Computed values

Calculations on the (010) surface of Mg6SSe5 (C2/m) (11.5 Å film) with HSE06 yield an ionization potential (IP) of 5.57 eV. With r²SCAN, we obtain for Cl at the F position (2-fold site) in a sheet of PtOF2 (on 1 of 16 sublattice sites) (remark: doubtful: the cell isn't fully relaxed) an ionization potential (IP) of 8.68 eV.